{"compound": "hexagonal MgLaCu₂", "space_group": "P6₃/mmc, #194", "method": "TASK", "electronic DOS in a window of about ±0.2 eV centered on the Fermi energy [states/eV per atom]": 0.664}
{"compound": "tetragonal Ti₈Si", "space_group": "I4/mmm, #139", "system": "(100)-oriented surface, 4.3 Å slab", "method": "DFT-r2SCAN", "electronic DOS in a window of about ±0.2 eV centered on the Fermi energy [states/eV per atom]": 1.210}
{"compound": "tetragonal TaVSi", "space_group": "P4/nmm, #129", "method": "DFT-HSE06", "electronic DOS in a window of about ±0.2 eV centered on the Fermi energy [states/eV per atom]": 0.394}
{"compound": "tetragonal ZrAuCu", "space_group": "I4mm, #107", "system": "(100)-oriented surface, 8.5 Å slab", "method": "DFT (LDA)", "electronic DOS in a window of about ±0.2 eV centered on the Fermi energy [states/eV per atom]": 0.739}
{"compound": "Mg₂Sc₂Zr", "system": "thin film exposing the (001) face, ≈11-Å-thick layer with the outermost Mg substituted by Hg, indices in the ordered crystal's lattice basis", "method": "MVS", "electronic DOS in a window of about ±0.2 eV centered on the Fermi energy [states/eV per atom]": 0.981}
{"compound": "orthorhombic VW₂GeSi₅", "space_group": "Fmm2, #42", "system": "(100)-oriented surface, 9.0 Å slab", "method": "DFT-HSE06", "electronic DOS in a window of about ±0.2 eV centered on the Fermi energy [states/eV per atom]": 0.480}
{"compound": "tetragonal WSi", "space_group": "P4/nmm, #129", "system": "(100)-oriented surface, 11.0 Å slab", "method": "mBEEF", "electronic DOS in a window of about ±0.2 eV centered on the Fermi energy [states/eV per atom]": 0.465}
{"compound": "cubic PuBi", "space_group": "Fm-3m, #225", "system": "(110)-oriented surface, 13.4 Å slab", "method": "DFT (LDA)", "remark": "not the ground state", "electronic DOS in a window of about ±0.2 eV centered on the Fermi energy [states/eV per atom]": 5.647, "spin polarization around the Fermi energy [%]": 94.48, "maximum spin magnetic moment on a single atom [μ_B]": 5.296}
{"compound": "orthorhombic YAl", "space_group": "Cmcm, #63", "system": "(001)-oriented surface, 4.4 Å slab", "method": "DFT (LDA)", "electronic DOS in a window of about ±0.2 eV centered on the Fermi energy [states/eV per atom]": 1.220}
{"compound": "orthorhombic La₂IrPd", "space_group": "Amm2, #38", "system": "(010)-oriented surface, 5.9 Å slab", "method": "DFT-PBEsol", "electronic DOS in a window of about ±0.2 eV centered on the Fermi energy [states/eV per atom]": 0.657}
{"compound": "rhombohedral Ca₄S₃", "space_group": "R-3m, #166", "method": "DFT-PBEsol", "electronic DOS in a window of about ±0.2 eV centered on the Fermi energy [states/eV per atom]": 0.257}
{"compound": "monoclinic Sc₂CuGe₂", "space_group": "C2/m, #12", "system": "(010)-oriented surface, 8.1 Å slab", "method": "rev-vdW-DF2", "electronic DOS in a window of about ±0.2 eV centered on the Fermi energy [states/eV per atom]": 0.790}
{"compound": "monoclinic Ir₂Co", "space_group": "C2/m, #12", "system": "(001)-oriented surface, 12.0 Å slab", "method": "DFT (LDA)", "electronic DOS in a window of about ±0.2 eV centered on the Fermi energy [states/eV per atom]": 1.461, "spin polarization around the Fermi energy [%]": -3.66, "maximum spin magnetic moment on a single atom [μ_B]": 1.387}
{"compound": "Au8In2Ge", "space_group": "Immm", "system": "(001) surface, 5.9 Å film", "method": "DFT-PBEsol", "remark": "doubtful", "electronic DOS in a window of about ±0.2 eV centered on the Fermi energy [states/eV per atom]": 0.343}
{"compound": "tetragonal WRhPt", "space_group": "I4mm, #107", "system": "(100)-oriented surface, 11.0 Å slab", "method": "DFT-r2SCAN", "electronic DOS in a window of about ±0.2 eV centered on the Fermi energy [states/eV per atom]": 0.824}
{"compound": "tetragonal CoPd₃", "space_group": "P4/mmm, #123", "system": "(110)-oriented surface, 5.7 Å slab", "method": "DFT-r2SCAN", "electronic DOS in a window of about ±0.2 eV centered on the Fermi energy [states/eV per atom]": 0.953, "spin polarization around the Fermi energy [%]": -60.77, "maximum spin magnetic moment on a single atom [μ_B]": 2.348}
{"compound": "tetragonal Ru₂Al₃", "space_group": "I4/mmm, #139", "system": "(101)-oriented surface, 9.0 Å slab", "method": "DFT-r2SCAN", "electronic DOS in a window of about ±0.2 eV centered on the Fermi energy [states/eV per atom]": 0.355}
{"compound": "tetragonal RuNbO₄", "space_group": "I4₁md, #109", "system": "(110)-oriented surface, 9.6 Å slab", "method": "DFT-PBEsol", "electronic DOS in a window of about ±0.2 eV centered on the Fermi energy [states/eV per atom]": 0.408, "spin polarization around the Fermi energy [%]": -6.31, "maximum spin magnetic moment on a single atom [μ_B]": 0.533}
{"compound": "orthorhombic CoCrAs₂", "space_group": "Pmn2₁, #31", "system": "(100)-oriented surface, 10.4 Å slab", "method": "HISS", "electronic DOS in a window of about ±0.2 eV centered on the Fermi energy [states/eV per atom]": 0.234, "spin polarization around the Fermi energy [%]": 19.18, "maximum spin magnetic moment on a single atom [μ_B]": 3.601}
{"compound": "monoclinic FeCo₄Ni₈", "space_group": "C2/m, #12", "system": "(001)-oriented surface, 10.1 Å slab", "method": "DFT-HSE06", "remark": "doubtful: the cells may be in different spin or electronic states, so their differences needn't come from the stated change", "electronic DOS in a window of about ±0.2 eV centered on the Fermi energy [states/eV per atom]": 0.241, "spin polarization around the Fermi energy [%]": -15.48, "maximum spin magnetic moment on a single atom [μ_B]": 3.295}
{"compound": "YPt₂In", "system": "thin film exposing the (010) face, ≈9-Å-thick layer with the outermost In substituted by Ga, indices in the ordered crystal's lattice basis", "method": "DFT-HSE06", "electronic DOS in a window of about ±0.2 eV centered on the Fermi energy [states/eV per atom]": 0.363}
{"compound": "ScInAl", "space_group": "P-6m2", "system": "(11-20) surface, 11.6 Å film", "method": "DFT-HSE06", "electronic DOS in a window of about ±0.2 eV centered on the Fermi energy [states/eV per atom]": 0.429}
{"compound": "rhombohedral Ca₄Ag₂ZnGa", "space_group": "R-3m, #166", "system": "(11-20)-oriented surface, 10.3 Å slab", "method": "GAM", "electronic DOS in a window of about ±0.2 eV centered on the Fermi energy [states/eV per atom]": 0.726}
{"compound": "hexagonal Sr₂RuGa₃", "space_group": "P6₃/mmc, #194", "system": "(10-10)-oriented surface, 9.9 Å slab", "method": "r²SCAN+rVV10", "electronic DOS in a window of about ±0.2 eV centered on the Fermi energy [states/eV per atom]": 0.568}